{"compound": "Cd6SSe2Te3", "space_group": "Pmm2", "method": "N12", "polycrystalline shear wave velocity [km/s]": 1.674, "elastic Debye temperature θD [K]": 178.6}
{"compound": "tetragonal Co8Pt", "space_group": "I4/mmm", "method": "DFT (PBEsol)", "polycrystalline shear wave velocity [km/s]": 3.252, "elastic Debye temperature θD [K]": 485.6}